Task: estimate the MACE-MPA-0 (machine-learned potential) result for A-type Pr2O3 (P-3m1) ((10-10) plane strained biaxially by -1%).
Answer: E_strain 1.223 meV per atom and mean biaxial stress (tension positive) -1.218 GPa

Task: estimate the PET-OMat-S (machine-learned potential) result for LuSbPNF2 (Pm) ((010) plane strained biaxially by +1.6%).
Answer: E_strain 3.638 meV per atom and mean biaxial stress (tension positive) 1.860 GPa

Q: What does MACE-MPA-0 (machine-learned potential) give for Sn2GeSiO8 (Pmmm) ((100) plane strained biaxially by -1%)?
A: The E_strain is 2.084 meV per atom and the mean biaxial stress (tension positive) is -3.138 GPa.

Task: estimate the MACE-MPA-0+D3(BJ) (machine-learned potential) result for Ga3Al2PAs4 (R3m) (+2% uniaxial deformation along [0001]).
Answer: E_strain 3.473 meV per atom and longitudinal stress in uniaxial tension (+) or compression (−) 2.492 GPa

Q: What does PET-MAD-S 1.6+D3(BJ) (machine-learned potential) give for Mo4SSe7 (P3m1) ((0001) plane strained biaxially by -1%)?
A: The E_strain is 2.462 meV per atom and the mean biaxial stress (tension positive) is -1.986 GPa.

Q: What does GGA-PBE give for LaYBr3Cl3 (P-6) ((0001) plane strained biaxially by +1.5%)?
A: The E_strain is 0.447 meV per atom and the mean biaxial stress (tension positive) is 0.220 GPa.

Task: estimate the GGA-PBEsol result for WMoO6 (P4cc) ((110) plane strained biaxially by -1%).
Answer: E_strain 1.970 meV per atom and mean biaxial stress (tension positive) -2.447 GPa

Task: estimate the CHGNet 0.3.0 (machine-learned potential) result for a two-dimensional (2D) nanosheet of Bi3SbTe6 (uniaxial strain of +2.4% parallel to the shortest primitive vector).
Answer: E_strain 0.585 meV per atom and in-plane uniaxial stress (+ tensile, − compressive) 0.214 N/m

Q: What does MACE-MPA-0 (machine-learned potential) give for Co2NiCu2 (R3m) ((0001) plane strained biaxially by -1.5%, remaining dimensions unchanged)?
A: The E_strain is 7.090 meV per atom and the mean biaxial stress (tension positive) is -6.995 GPa.

Q: What does GGA-PBE give for Nb2AsP3 (Cm) (-2.25% [001] uniaxial strain, lateral dimensions fixed)?
A: The E_strain is 7.723 meV per atom and the longitudinal stress in uniaxial tension (+) or compression (−) is -6.548 GPa.

Task: estimate the GFN1-xTB (tight binding) result for AlGa3O6 (R3) ((0001) plane strained biaxially by -2%).
Answer: E_strain 8.083 meV per atom and mean biaxial stress (tension positive) -6.460 GPa

Q: What does DFT-LDA give for Hf2ZrTiO8 (P-4m2) (+0.8% biaxial strain in the (001) plane)?
A: The E_strain is 1.450 meV per atom and the mean biaxial stress (tension positive) is 2.373 GPa.

Q: What does DFT-LDA give for a two-dimensional (2D) nanosheet of CdZnCl4 (in-plane εxx = εyy = +3.6%)?
A: The E_strain is 15.65 meV per atom and the average in-plane stress (tensile positive) is 1.700 N/m.

Q: What does r²SCAN give for zinc-blende BP (F-43m) (-4.5% biaxial strain in the (111) plane)?
A: The E_strain is 77.46 meV per atom and the mean biaxial stress (tension positive) is -25.21 GPa.

Task: estimate the SevenNet-0 (machine-learned potential) result for CeZrNi4 (F-43m) (+1% uniaxial deformation along [111]).
Answer: E_strain 0.458 meV per atom and longitudinal stress in uniaxial tension (+) or compression (−) 0.997 GPa

Q: What does PET-MAD-S 1.6 (machine-learned potential) give for HfTiO4 (I-4m2) ((001) plane strained biaxially by +1.2%)?
A: The E_strain is 3.171 meV per atom and the mean biaxial stress (tension positive) is 3.337 GPa.

Task: estimate the GGA-PBEsol result for HfWTi2O8 (Pm) (+1% biaxial strain in the (001) plane).
Answer: E_strain 1.770 meV per atom and mean biaxial stress (tension positive) 2.794 GPa

Q: What does PET-OMAD-S (machine-learned potential) give for SrTiO3 (P63/mmc) (+3.6% biaxial strain in the (0001) plane, other dimensions held)?
A: The E_strain is 32.10 meV per atom and the mean biaxial stress (tension positive) is 10.90 GPa.

Q: What does GGA-PBEsol give for cubic perovskite BaTiO3 ((110) plane strained biaxially by +0.75%)?
A: The E_strain is 1.503 meV per atom and the mean biaxial stress (tension positive) is 2.765 GPa.

Task: estimate the MACE-MPA-0 (machine-learned potential) result for KNaTaNbO6 (Pmmm) ((100) plane strained biaxially by -1.6%).
Answer: E_strain 9.201 meV per atom and mean biaxial stress (tension positive) -7.377 GPa

Task: estimate the PET-OMat-S (machine-learned potential) result for SiGeO4 (P21/c) ((001) plane strained biaxially by +0.75%).
Answer: E_strain 1.273 meV per atom and mean biaxial stress (tension positive) 3.023 GPa

Task: estimate the Stillinger-Weber (force field) result for zinc-blende HgSe (F-43m) (+2.4% biaxial strain in the (001) plane).
Answer: E_strain 6.030 meV per atom and mean biaxial stress (tension positive) 1.406 GPa

Task: estimate the GGA-PBEsol result for Al2NP (R3m) ((11-20) plane strained biaxially by +1%).
Answer: E_strain 2.154 meV per atom and mean biaxial stress (tension positive) 2.354 GPa

Q: What does MACE-MPA-0 (machine-learned potential) give for Cd2Zn2S3Se (P3m1) (+1.5% biaxial strain in the (0001) plane)?
A: The E_strain is 3.163 meV per atom and the mean biaxial stress (tension positive) is 1.379 GPa.

Task: estimate the r²SCAN result for rutile (TiO2) ((001) plane strained biaxially by +1%, remaining dimensions unchanged).
Answer: E_strain 3.062 meV per atom and mean biaxial stress (tension positive) 4.586 GPa

Q: What does PET-OMAD-S+D3(BJ) (machine-learned potential) give for defect chalcopyrite CdGa2Te4 (I-4) (+2% biaxial strain in the (100) plane, other dimensions held)?
A: The E_strain is 5.838 meV per atom and the mean biaxial stress (tension positive) is 1.480 GPa.

Q: What does GGA-PBEsol give for a two-dimensional (2D) nanosheet of TaSnTe4 (in-plane εxx = εyy = +1%)?
A: The E_strain is 1.750 meV per atom and the average in-plane stress (tensile positive) is 0.583 N/m.

Q: What does PET-OMat-S (machine-learned potential) give for rutile FeF2 (+1% uniaxial deformation along [100])?
A: The E_strain is 0.184 meV per atom and the longitudinal stress in uniaxial tension (+) or compression (−) is 0.472 GPa.

Q: What does SevenNet-l3i5 (machine-learned potential) give for IrNi5Cu2Al8 (Cmmm) ((001) plane strained biaxially by +2%, remaining dimensions unchanged)?
A: The E_strain is 10.48 meV per atom and the mean biaxial stress (tension positive) is 6.348 GPa.

Q: What does PBE+D3(BJ) give for 2H-SnS2 (P-3m1) ((0001) plane strained biaxially by -2.4%, remaining dimensions unchanged)?
A: The E_strain is 13.96 meV per atom and the mean biaxial stress (tension positive) is -4.278 GPa.

Q: What does SevenNet-0 (machine-learned potential) give for AuAg7InSn (Pm) (+1.6% uniaxial strain along [001], other dimensions held)?
A: The E_strain is 1.472 meV per atom and the longitudinal stress in uniaxial tension (+) or compression (−) is 1.435 GPa.

Task: estimate the PET-MAD-S 1.6 (machine-learned potential) result for WMo3 (P2/m) ((001) plane strained biaxially by +3%, remaining dimensions unchanged).
Answer: E_strain 40.34 meV per atom and mean biaxial stress (tension positive) 13.45 GPa